{"formula": "beta-GaN", "case": "+1.5% [111] uniaxial strain", "xc": "WC", "strain-induced change in total energy [meV/atom]": 2.850, "stress along the uniaxial loading direction (positive for tension) [GPa]": 5.325}
{"formula": "rhombohedral Al4C3", "case": "biaxially strained by +0.75% in the (11-20) plane", "xc": "DFT-PBEsol", "strain-induced change in total energy [meV/atom]": 1.333, "average in-plane stress (tensile positive) [GPa]": 2.632}